Computed values

r²SCAN+rVV10 gives PbSnSTe (Cm) an effective mass of electrons of 0.24 m_e.
PBEsol predicts that ordered MgS$_{0.8}$Se$_{0.2}$ (I4/mmm) (remark: doubtful) has an effective mass of electrons of 0.33 m_e.
rVV10 gives a two-dimensional crystal of CoS$_{2}$O$_{6}$F$_{2}$ (P-3) (2 layers thick) an effective mass of electrons of 6.35 m_e.
PBEsol gives HfO$_{2}$ (Pbcn) an effective mass of electrons of 0.95 m_e.
r²SCAN+D3(BJ) predicts that a two-dimensional crystal of BiSF (Pnma) (1 monolayer) has an effective mass of electrons of 0.34 m_e.
HSE06 gives Li$_{2}$CaMgBr$_{6}$ (R3) an effective mass of electrons of 0.34 m_e.
r2SCAN gives AlIn$_{2}$As$_{3}$ (Cmc2$_{1}$) an effective mass of electrons of 0.06 m_e.
vdW-DF gives SiGeS4 (I41/a) an effective mass of electrons of 0.36 m_e.
r²SCAN+D4 gives a two-dimensional crystal of SbSeCl (R-3m) (3 layers thick) an effective mass of electrons of 0.20 m_e.
rVV10 predicts that ordered GaTe$_{0.5}$S$_{0.5}$ (C2/m) (remark: doubtful: the gap is so narrow that the bands may be inverted) has an effective mass of electrons of 0.09 m_e.
r²SCAN+D3(BJ) gives a two-dimensional crystal of ordered SnS$_{0.4}$Se$_{1.6}$ (C2/m) (1 monolayer) (remark: doubtful) an effective mass of electrons of 0.33 m_e.
SOGGA predicts that tetragonal AgCa2CuF2Te2 (P-4m2) has an effective mass of electrons of 0.21 m_e.
PBEsol gives SrCaMgP2 (Cmc21) an effective mass of electrons of 0.33 m_e.
PBEsol gives MgLaCuP$_{2}$ (P3m1) an effective mass of electrons of 0.47 m_e.
PBEsol+D3(BJ) predicts that CdGa$_{2}$GeO$_{6}$ (C2/c) has an effective mass of electrons of 0.27 m_e.
WC gives ordered Mg$_{0.75}$Cd$_{0.25}$Se (P-43m) an effective mass of electrons of 0.16 m_e.